DFT results

Q: What does DFT-r2SCAN give for Sr4Co3O10 (P2_1/c, No. 14)?
A: The volume per atom is 12.2 Å^3/atom.

Task: estimate the r2SCAN+rVV10 result for Ag2MgGeTe4 (I-4, No. 82).
Answer: volume per atom 31.4 Å^3/atom